Calculated properties

formula & symmetry & system & functional & result \\
\hline
MgZn₃O₄ (magnesium zinc oxide) & Pmm2 & -3% (001) biaxial strain, out-of-plane dimension fixed & rigid-ion Morse (force field) & E_strained − E_unstrained 21.34 meV/atom; average of the two in-plane principal stresses (tension taken as positive) -10.42 GPa \\
AlB7N8 & Pmm2 & - & rev-vdW-DF2 & volume per atom 9.4 Å³ per atom \\
GeSi13 & R3m & +2.4% biaxial strain in the (0001) plane & DFT-PBEsol & strain perpendicular to the (0001) plane -1.021 % \\
In₄SeS₃ & P1 & - & PBE+D3(BJ) & E_f -0.56 eV per atom \\